DFT results

Compound & Space group & Theory & Remark & Magnetic moment [μB/atom] \\
\hline
In$_{15}$Ag$_{16}$AsSe$_{16}$S$_{16}$ & C2, No. 5 & r2SCAN & - & 0.00 \\
GaWTi$_2$ & P4/mmm, No. 123 & r2SCAN+rVV10 & - & 0.00 \\
MnZn$_{35}$O$_{36}$ & P3m1, No. 156 & r2SCAN & the magnetic order is undecided & 0.07 \\
PNF$_2$ & Cmc2$_1$, No. 36 & r2SCAN+rVV10 & - & 0.00 \\
HgGa2Se3 & P21/m & r2SCAN+D4 & - & 0.00 \\
MoZn$_9$Mg$_{17}$O$_{27}$ & R3m, No. 160 & r2SCAN & the magnetic order is undecided & 0.04 \\
Cd$_3$As$_2$O$_8$ & P2$_1$/c, No. 14 & r2SCAN+rVV10 & - & 0.00 \\
AuPd$_2$Hf$_2$ & Cmcm, No. 63 & r2SCAN & - & 0.00 \\
Mg3ZnCr8F48 & P-1 & r2SCAN+U+rVV10 & the magnetic order is undecided & 0.13 \\
WZnO$_4$ & P2/c, No. 13 & r2SCANh & - & 0.00 \\
Cd$_7$Tb$_2$ & P$\bar{3}$m1, No. 164 & r2SCAN & 4f moments left out & 0.00 \\
La$_2$B$_4$O$_9$ & P$\bar{1}$, No. 2 & r2SCAN & - & 0.00 \\
BaPdSi & P213 & r2SCAN & - & 0.00 \\
V$_2$Co$_2$SrO$_8$ & I4$_1$/acd, No. 142 & r2SCAN+U & - & 0.00 \\
PtNd & Cmcm, No. 63 & r2SCAN & 4f moments left out & 0.00 \\
SnIn$_4$Se$_4$ & Pa$\bar{3}$, No. 205 & HSE06+D3 & - & 0.00 \\